DFT results

BaLu2Zr (P-6m2, hexagonal)
functional: DFT (PBE)
remark: doubtful: it includes the strain energy of another functional's geometry
formation energy: 0.25 eV per atom